DFT results

1. Mo3Fe3N (Fd-3m), -3% uniaxial strain along [110]: r2SCAN+rVV10 (remark: not the ground state) density of electronic states g(E) within roughly 0.4 eV on either side of the Fermi level 0.727 states/eV per atom, spin polarization near the Fermi level -0.90 %, maximum local spin moment 2.524 Bohr magnetons
2. InGaTeSe (P2/m), +0.8% uniaxial strain along [001]: PBE volume per atom 26.6 Å^3/atom
3. beta-H2CoO2, -1.6% biaxial strain in the (0001) plane: rev-vdW-DF2 magnetic moment 0.60 Bohr magnetons per atom
4. β-indium monoselenide: PBE+D3(BJ) elastic constant C33 36.33 GPa, elastic constant C44 8.27 GPa, Hill-averaged Poisson ratio 0.277